Calculated properties

Within r2SCAN+rVV10, the 197Au Mössbauer spectrum of BiAuO3 (space group Pnma) is found to have a ΔEQ(Au) of -2.03 mm/s, an electric field gradient (EFG) Vzz at gold nuclei of -18.1 ×10²¹ V/m² and an asymmetry parameter of the electric field gradient at Au of 0.61.
Within r2SCAN+rVV10, the 193Ir Mössbauer spectrum of Hg2IrBr8 (space group C2/m) is found to have a ΔEQ(Ir) of -3.23 mm/s, an electric field gradient (EFG) Vzz at iridium nuclei of -21.0 ×10²¹ V/m² and an asymmetry parameter of the electric field gradient at Ir of 0.02.